Computed values

HSE06 predicts that In on Hf's site next to N on O's site in monoclinic HfO2 (space group P21/c) (in its lowest form at each charge) (remark: not checked against measurements) has a lowest principal elastic dipole moment at charge +4 and EF = Ev (positive sign: defect expands the lattice) of 9.4 eV, an intermediate principal value of the force dipole tensor (elastic dipole, positive for dilation of the crystal) in the +4 charge state, EF at the valence band top of 21.3 eV and a largest eigenvalue of the defect force-dipole tensor at charge +4, with the Fermi level at the valence band edge (positive when the defect expands the lattice) of 24.4 eV.
detailed balance with unit sticking on RPBE//rev-vdW-DF2 predicts that Ni(iPr-amd)2 adsorbed on Al-terminated Ni2Al3(10-11) (iPr-amd: N,N'-diisopropylacetamidinate) (remark: the same calculation in rev-vdW-DF2 missed its lab check on binding energies; some starts fell apart, so it may be short-lived) has a desorption rate constant at 200 °C, log10(k/s⁻¹) of 0.9, a desorption rate constant at 300 °C, log10(k/s⁻¹) of 4.7 and a desorption rate constant at 400 °C, log10(k/s⁻¹) of 7.3.
r2SCAN on HSE06 geometries gives Ga on Al's site next to interstitial Cu in alpha-Al2O3 (space group R-3c) (charge +3, spin 1, about C1 symmetry, nucleus: O with 4 Al at 1.91 to 2.12 Å and 1 Cu at 1.92 Å, 1.92 Å from the atom with the most spin, the lower in isotropic coupling's size of 2 such) (remark: in a test radical the isotropic part was over 25% off the all-electron value) a ¹⁷O isotropic hyperfine coupling constant of -21.6 MHz and an A_dip(¹⁷O) (A∥ = A_iso + 2A_dip) of -14.7 MHz.
finite-field PBEsol predicts that those unreacted O-H bonds that were held in place (2 per cell) around the step O-H* + O-Ru(EtCp)* → (O)2Ru* + EtCpH (earlier: Ru(EtCp)(dmpd) binds at O-H and loses dmpd as Hdmpd; dmpd = 2,4-dimethylpentadienyl) on amorphous SiO2 surface model (OH coverage = 4.1 nm⁻²) (cell area 1.5 nm²) (remark: not checked against measurements; one small patch, and a learned potential made the glass; the product may have lower forms; each bond is taken as a local mode) has a total stretching-mode intensity IIR after the reaction step (surface-normal field) of 58 km/mol.
r2SCAN gives a Ga atom (bonded to 5 O; 3.70 Å from the defect) at interstitial H (charge -1; as H on metal; nearest metals Zn at 1.7 Å, Ga at 1.7 Å, Zn at 2.5 Å, Ga at 2.9 Å and Ga at 3.1 Å) in amorphous Ga-Zn-O with Ga:Zn = 5:1 (remark: such values missed their lab check; a learned potential made the glass; usually not the lowest form at this charge) a ⁷¹Ga quadrupole coupling C_Q (eQV_zz/h) of 14.5 MHz and an EFG asymmetry parameter η of 0.78.
ωB97M-V//ωB97X-D3(BJ) gives the gas-phase dissociation ZrCl3(dmae)⁻ → ZrCl2(dmae)⁻ + Cl (dmae: 2-dimethylaminoethoxo) (remark: not checked against measurements) a D(0 K) of 5.27 eV.
r2SCAN-D4/SMD//B3LYP-D4 predicts that F⁻-induced Si–C bond rupture in SiF3-CH2Si(OH)3 (a molecular model of SiC or SiCO) in aqueous media (3 added explicit waters, c(etchant) = 1 mol/L, associative path instead of the lowest path located) (remark: this method missed its lab check; the vibrations don't confirm a saddle) has an effective activation Gibbs energy at 25 °C (maximum rise above the lowest preceding minimum, reactants included) of 115.4 kJ/mol.
G0W0@ωB97X-D3(BJ)//ωB97X-D3(BJ) predicts that gaseous Mo(cod)(CO)3 (name: tricarbonyl(1,5-cyclooctadiene)molybdenum) (remark: not checked against measurements) has a binding energy of occupied level 19 counted down from the HOMO, degenerate levels counted once of 17.7 eV, a binding energy of occupied level 20 counted down from the HOMO, degenerate levels counted once of 17.7 eV, a binding energy of occupied level 21 counted down from the HOMO, degenerate levels counted once of 17.9 eV, a binding energy of occupied level 22 counted down from the HOMO, degenerate levels counted once of 18.6 eV, a binding energy of occupied level 23 counted down from the HOMO, degenerate levels counted once of 20.0 eV and a binding energy of occupied level 24 counted down from the HOMO, degenerate levels counted once of 22.0 eV.
optB88-vdW//rev-vdW-DF2 predicts that the reaction Al(CH3CH(CH2)CH3)(iPr-amd)* → Al(CH3CH(CH2)CH3)* + iPr-amd* on Al/Cu-terminated η2-CuAl(001) (axes b < c < a) (iPr-amd: N,N'-diisopropylacetamidinate) (remark: this method puts whole depositions too far uphill) has a reaction energy for separately adsorbed reactants and products of 0.29 eV.
rev-vdW-DF2 gives H2O on C2H5/Ru(0001) at a precoverage of 5.9 C2H5/nm² (surface cell area 1.02 nm²) (remark: this method missed its lab check on clean surfaces) an adsorption energy E_ads (negative = bound) of -0.20 eV.
PBEsol on HSE06 geometries predicts that Mg_Ga–Ga_i in β-Ga2O3 (space group C2/m, monoclinic) (charge +1, spin 1/2, on the Ga site with 6 O at a mean 2.00 Å, about C1 symmetry, nucleus: Mg with 6 O at 2.01 to 2.17 Å, part of the defect, 3.22 Å from the atom with the most spin) (remark: this charge is never the stable one; the isotropic part lacks core polarization) has an isotropic HFCC of magnesium-25 of -0.41 MHz and a b(²⁵Mg) = (A∥ − a)/2 of -0.08 MHz.
HSE06 on r2SCAN geometries predicts that an O atom (bonded to 1 In, 1 Ga and 2 Zn; 3.39 Å from the defect) at interstitial H (charge -1; as H on metal; nearest metals Zn at 1.6 Å, Zn at 1.7 Å, Zn at 2.9 Å, Zn at 3.1 Å and Zn at 3.2 Å) in amorphous multicomponent oxide with In, Ga and Zn cations in a mole ratio of 1:3:6 (remark: such values missed their lab check; a learned potential made the glass; usually not the lowest form at this charge; includes a lasting rearrangement of the glass) has a ¹⁷O C_Q of -1.86 MHz.